{"compound": "Zn2Pt3", "space_group": "#166", "method": "DFT (LDA)", "N(E) within ~0.2 eV of E_F [states/eV per atom]": 0.508}
{"compound": "La3As2S", "space_group": "P-3m1", "method": "hybrid DFT (HSE06)", "N(E) within ~0.2 eV of E_F [states/eV per atom]": 0.270}
{"compound": "(101) Au4Pt surface", "space_group": "#87", "system": "6.9 Å thin film", "method": "hybrid DFT (HSE06)", "N(E) within ~0.2 eV of E_F [states/eV per atom]": 0.251}
{"compound": "(001) AgSr2Ge2 surface", "space_group": "#12", "system": "9.8 Å thin film", "method": "DFT (r2SCAN)", "N(E) within ~0.2 eV of E_F [states/eV per atom]": 0.680}